Calculated properties

Crystal & Space group & System & Functional & Remark & Result \\
\hline
Si & Fd$\bar{3}$m, #227 & ordered alloy with Be substituting for 1 of 16 Si atoms, charge-neutral Si$_{15}$Be cell with F$\bar{4}$3m symmetry, sheared on the (111) plane in the [11$\bar{2}$] direction, remaining stresses relaxed to zero & DFT-r2SCAN & on a k-mesh that may miss the band edges & calculated E$_g$ at a shear strain of 17.5% (highest filled to lowest empty state, 0 if the solute contributes carriers) 0.00 eV; calculated E$_g$ at a shear strain of 21% (highest filled to lowest empty state, 0 if the solute contributes carriers) 0.00 eV; calculated E$_g$ at a shear strain of 24.5% (highest filled to lowest empty state, 0 if the solute contributes carriers) 0.00 eV; calculated E$_g$ at a shear strain of 28% (highest filled to lowest empty state, 0 if the solute contributes carriers) 0.00 eV; calculated E$_g$ at a shear strain of 31.5% (highest filled to lowest empty state, 0 if the solute contributes carriers) 0.00 eV; calculated E$_g$ at a shear strain of 35% (highest filled to lowest empty state, 0 if the solute contributes carriers) 0.00 eV \\
MgO & - & cerium atom occupying a magnesium lattice site & DFT-HSE06 & a further charge may be stable; not checked against measurements & maximum stable charge state, q$_{max}$ 2 e; q$_{min}$ (lowest stable charge state) 0.00 e \\
SiH$_3$OC(CH$_3$)(CHC(CH$_3$)(O))(ads) on Mo(321) & - & - & detailed balance with unit sticking on r²SCAN+rVV10//rev-vdW-DF2 & the same calculation in rev-vdW-DF2 missed its lab check on binding energies; a lower, chelated state may have been missed; some starts fell apart, so it may be short-lived & log10 of the desorption rate constant in s⁻¹ at 200 °C -31.3; log10 of the desorption rate constant in s⁻¹ at 300 °C -22.3; log10 of the desorption rate constant in s⁻¹ at 400 °C -16.0 \\
gas-phase dissociative electron attachment e⁻ + BH2(OMe) → BH(OMe) + H⁻ & - & - & B2GP-PLYP-D3(BJ)//ωB97X-D3(BJ) & not checked against measurements & reaction threshold energy from thermochemistry at 0 K 3.85 eV \\
amorphous Ga2O3 & - & Ga atom (with a share of the trapped electrons; neighbours O at 1.85, 1.93 and 1.99 Å; nearest metal Ga at 2.47 Å; 1.46 Å from the defect) at an O vacancy holding one H (charge -1; as H on metal; the missing O was bonded to 4 Ga; nearest metals Ga at 1.2 Å, Ga at 1.5 Å, Ga at 3.2 Å, Ga at 3.4 Å and Ga at 3.4 Å) & LAK on r²SCAN geometries & such values missed their lab check; a learned potential made the glass; metals trap two of the electrons, and in HSE06 such forms are almost never as stable as charge +1 & gallium-71 quadrupolar coupling C_Q 25.9 MHz; quadrupolar asymmetry parameter η$_Q$ 0.48 \\
clean (0001)-oriented α-Al$_2$O$_3$ slab & - & etch step *AlCl + HCl(g) → *AlCl-Cl + H (on 1 O) (HCl splitting its H-Cl bond; once the site has reacted with 1 HCl), simulation cell with a 1.37 nm² cross-section parallel to the surface & transition-state theory on rev-vdW-DF2//r²SCAN+rVV10 & not checked against measurements; a barrierless path may exist & common logarithm of the reaction frequency per free site in s⁻¹ at 250 °C, gas supplied at 1 Torr 2.3; common logarithm of the reaction frequency per free site in s⁻¹ at 600 °C, gas supplied at 1 Torr 2.3; log10 k (k in s⁻¹) at 25 °C, starting from the adsorbed state -0.9; log10 k (k in s⁻¹) at 250 °C, starting from the adsorbed state 4.7; log10 k (k in s⁻¹) at 600 °C, starting from the adsorbed state 7.7 \\
gaseous Zn(GeH3)Cl & - & - & PBE0-D3(BJ) & - & dipole moment μ 2.09 D; highest occupied molecular orbital (HOMO) energy -8.25 eV; calculated HOMO/LUMO gap, ΔE$_H$-L 7.20 eV; zero-point energy (ZPE) 63.9 kJ/mol; absolute entropy at 298 K (standard state) 321 J/(mol K); harmonic frequency of the strongest IR band 785 cm⁻¹ \\
CH$_3$N(C)CH$_2$CH$_2$N(C)CH$_3$ on the Al/Co-terminated (110) surface of CoAl & - & - & r²SCAN+rVV10//rev-vdW-DF2 & the same calculation in rev-vdW-DF2 missed its lab check; the slab's lower magnetic state isn't used & ΔE$_f$ (vs. CH$_4$(g), NH$_3$(g), H$_2$(g)) 5.70 eV \\
methyl-functionalized amorphous SiO$_2$ (model of SiOCH) with 2.8 Si-CH$_3$/nm² and 1.4 OH/nm² & - & bis(ethylcyclopentadienyl)ruthenium adsorbed on a full inhibitor layer of octylphosphonic acid (bound by OctPO3H2 + OH* → PC8H18O3* + H2O; 0.7 per nm²), cell footprint 1.45 nm² & transition-state theory on rev-vdW-DF2//r²SCAN+rVV10 & not checked against measurements; one patch of a glass that a learned potential made; the slab may have a lower form; with estimated vibrations & Arrhenius activation energy of molecular desorption at 250 °C 0.71 eV; log10 of the molecular desorption rate constant in s⁻¹ at 150 °C 9.8; log10 of the molecular desorption rate constant in s⁻¹ at 250 °C 11.4; log10 of the molecular desorption rate constant in s⁻¹ at 350 °C 12.5 \\
β-Si$_3$N$_4$(0001) functionalized with Si-H (6.0 nm⁻²) and NH (6.0 nm⁻²) & - & butanethiol adsorbed, cell footprint 1.50 nm² & rev-vdW-DF2//r²SCAN+rVV10 & not checked against measurements & E$_{ads}$ of the molecule (negative = bound) -0.53 eV \\
reactant complex of the gas-phase reaction Al(CH3CH(CH3)O)(CH3)2 + cyclo[CH2SiH2CH2SiH2] → Al(CH2SiH2CH2SiH2OCH(CH3)2)(CH3)2 & - & singlet; second reactant: a molecular model of a carbosilane ring of two Si; surface modeled: a low-k organosilicate & ωB97M-V//ωB97X-D3(BJ) & not checked against measurements & H − H(separated reactants) at 298 K -28.1 kJ/mol \\
O-vacancy defect near the interface of an amorphous ZrO$_2$ film on amorphous Al$_2$O$_3$ & - & d = 0.9 Å from interface 1 into a-Al$_2$O$_3$, first shell 2 Al / 1 Zr & DFT-HSE06 & one site in one model & total spin magnetic moment (q = 0) 0.00 Bohr magnetons; closest Al···Zr approach across the vacancy at charge state 0 3.19 Å \\